Computed values

The reaction O-H* + SiMe3(NMe2) → O-SiMe3* + HNMe2 (first ligand exchange) on α-quartz SiO2(0001) with 9.7 geminal silanols per nm² (1.44 nm² cell) was studied in ωB97M-V//r2SCAN+rVV10 with a CCSD(T) cluster correction (remark: r2SCAN+rVV10 missed its lab check on barriers), where its E$_{a}$ from the adsorbed state equals 0.29 eV, its E$_{TS}$ − E(separated reactants) equals -0.41 eV, its reverse barrier from the adsorbed products equals 0.82 eV and its maximum uphill energy along the full pathway through desorption, from any state to any later one equals 0.36 eV.
An O atom (of a hydroxyl; neighbours In at 2.10 Å (which has 5 O), In at 2.24 Å (6 O); H at 0.982 Å; 0.98 Å from the defect) at interstitial H (charge -1; as a hydroxyl; nearest metals In at 2.5 Å, In at 2.5 Å, In at 2.8 Å, In at 3.0 Å and In at 3.1 Å) in amorphous In-Ga oxide (In:Ga = 3:1) was studied in r2SCAN meta-GGA (remark: not checked against measurements; a learned potential made the glass; it may ionize in a larger cell; metals trap two of the electrons, and in HSE06 such forms are almost never as stable as charge +1; includes a lasting rearrangement of the glass; without the cell's charged background, about 0.2 eV higher per unit of positive charge; with the core hole its sign may differ), where its initial-state O 1s core-level binding energy shift relative to the O average in the defect-free film equals 0.06 eV and its defect-induced initial-state shift in the O 1s binding energy of the same atom equals 0.38 eV.